reaction Cu(CF3C(O)CC(CF3)O)(vtms)* → Cu(vtms)* + CF3C(O)CC(CF3)O* on Al/Cu-terminated η2-CuAl(001) (axes b < c < a), vtms: vinyltrimethylsilane, SiC5H12; rev-vdW-DF2; Cu-O bond length in the transition state (breaking bond): 2.27 Å; magnitude of the TS imaginary frequency with the slab atoms held fixed: 51 cm⁻¹; net adsorbate charge at the transition state from Bader analysis: -2.97 e; zero-point energy correction to the forward activation energy: -0.02 eV